DFT results

When gaseous BeH2 (name: beryllium dihydride) is calculated with ωB97X-D3(BJ), the center–ligand internuclear distance R(Be–H) is 1.338 Å and the H–Be–H angle is 180 deg.